H2S adsorbate on the (110) face of fluorinated rutile GeO2, 5.6 terminal F/nm² and 5.6 bridging F/nm², molecular adsorption, coverage 0.93 nm⁻² by r²SCAN+rVV10 → shortest nonbonded H···F distance between adsorbate H and surface F 2.23 Å, largest-magnitude change in S-H bond length on adsorption (signed) 0.003 Å